{"compound": "wurtzite AlN", "system": "Mg_{Al}-Ti_{Al} pair, charge +1, spin 1/2, about Cs symmetry, nucleus: N with 4 Al at 1.89 to 1.90 Å, 2.9 Å from the atom with the most spin, mean of 2 alike", "method": "r2SCAN on HSE06 geometries", "remark": "in a test radical the isotropic part was over 25% off the all-electron value", "isotropic ¹⁴N hyperfine coupling a [MHz]": 3.70, "axial ¹⁴N hyperfine coupling b (A∥ = a + 2b) [MHz]": 3.45}